Calculated properties

Formula & Method & Remark & Sb–Ga stretching force constant for the 4 nearest Ga neighbors [eV/Å²] \\
\hline
cubic GaSb & DFT (PBEsol) & the host's gap nearly or wholly closes in this functional & 5.1 \\